First-principles data

With r2SCAN, we obtain for orthorhombic GaInO₂ (space group Ima2) a net spin moment of 0.00 μB per atom. Calculations on Mg2AuGa (space group P21/m) with r2SCAN yield a net spin moment of 0.00 μB per atom. With r2SCAN, we obtain for tetragonal Cd₂Pd₉Nb (space group P4/mmm) a net spin moment of 0.00 μB per atom. With r²SCAN+rVV10, we obtain for tetragonal Zn₂GeSe₄ (space group I4̄) a net spin moment of 0.00 μB per atom. With r²SCAN+rVV10, we obtain for MnCo (space group Pm-3m) a net spin moment of 2.02 μB per atom. Calculations on tetragonal Sn₃Au₅Na₂ (space group P4̄m2) with r2SCAN yield a net spin moment of 0.00 μB per atom. Calculations on cubic Cu₃IO₄ (space group Fm3̄m) with r2SCAN yield a net spin moment of 0.00 μB per atom. With HSE06, we obtain for orthorhombic bismuth oxysulfide (space group Pnnm) a net spin moment of 0.00 μB per atom.